According to r2SCAN+SOC, the strontium copper oxide Sr$_2$Cu$_3$O$_5$ (space group No. 65) (+2% equibiaxial strain in (010)) has a DOS near E$_F$ (about ±0.2 eV) of 0.317 states/eV per atom, an E$_{strain}$ of 5.276 meV/atom and a mean in-plane stress σ$_∥$ (positive = tensile) of 3.160 GPa.

According to DFT-PBEsol, W2CoAg (space group Pmm2) has a DOS near E$_F$ (about ±0.2 eV) of 0.815 states/eV per atom and a mean Fermi velocity ⟨v$_F$⟩ of 3.230 10⁵ m/s.

At the DFT-HSE06 level, ordered KTe$_{0.75}$Se$_{0.25}$ (space group No. 6) shows a strong-absorption onset (α = 10 μm⁻¹) of 2.316 eV, a 589 nm reflectivity of 25.34 %, a n at 589 nm of 3.027, an extinction coefficient k at 589 nm of 0.018, a n at 193 nm of 2.025 and an extinction coefficient k at 193 nm of 1.504.

According to optB88-vdW, Pb2BiNbO6 (space group R3) has a hole effective mass (harmonic mean over directions) of 0.665 m₀.

According to B3PW91, the barium hafnium oxide Ba$_2$HfO$_4$ (space group No. 139) has a calculated smallest direct gap of 5.442 eV.

According to PET-OMat-S (machine-learned potential), RuCuCo$_2$Al$_4$ intermetallic (space group No. 139) has a Hill shear modulus of 88.26 GPa, a modulus of elasticity (Hill average) of 224.7 GPa, a C$_{11}$ of 283.2 GPa, a C$_{12}$ of 82.21 GPa, a C$_{13}$ of 136.9 GPa and a C$_{33}$ of 207.9 GPa.

At the DFT-HSE06 level, the cadmium aluminum oxide CdAl$_2$O$_4$ (space group No. 74) (+1.5% equibiaxial strain in (001)) shows a calculated band-gap energy of 3.71 eV.

According to EV93, the strontium hafnium sulfide SrHfS$_3$ (space group No. 63) has a hole effective mass (harmonic mean over directions) of 0.754 m₀.

According to DFT-PBEsol, PdNi2InSb (space group P3m1) has a calculated band-gap energy of 0.00 eV.

According to LAK, cubic perovskite KNbO$_3$ (remark: doubtful) has an effective mass of electrons of 0.44 m₀.

At the LDA (VWN) level, Cu2ZnSnS4 (space group Ama2) (+2.4% uniaxial strain along [100]) shows a DOS near E$_F$ (about ±0.4 eV) of 0.303 states/eV per atom.

At the DFT-HSE06 level, Ba$_2$Cu$_3$Se$_2$Te$_2$ (space group No. 139) shows a DOS near E$_F$ (about ±0.2 eV) of 0.102 states/eV per atom.

According to MACE-MPA-0 (machine-learned potential), the gallium niobium oxide GaNbO$_4$ (space group No. 1) (62% unlike-species pairs, P1 ordering) has an E$_{form}$ of -2.38 eV/atom.

At the WC level, BaCu$_2$Al intermetallic (space group No. 166) shows a DOS near E$_F$ (about ±0.2 eV) of 0.546 states/eV per atom and a mean Fermi velocity ⟨v$_F$⟩ of 5.406 10⁵ m/s.

At the PET-OMat-S (machine-learned potential) level, VIr4Fe3 (space group I4/mmm) (remark: not the ground state; doubtful: it relaxed to a cell whose proportions differ from the given one's by over 8%) shows a minimum optical phonon frequency ω$_{min}$ at the Γ point (imaginary modes negative) of 87.84 1/cm.

According to DFT-PBEsol, NbMnIn intermetallic (space group No. 194) has a net magnetic moment μ of 0.78 μ_B/atom.